tetragonal PtMg2SrSi (I4mm), (100) surface, film 4.4 angstroms in thickness | r2SCAN | work function 2.43 eV
orthorhombic GeSi4O10 (F222), neutral V_O center (site 1 of 3), supercell size: 30 atoms | PBEsol | calculated largest energy gap near the Fermi level 4.025 eV | calculated electronic gap between occupied and empty levels 4.025 eV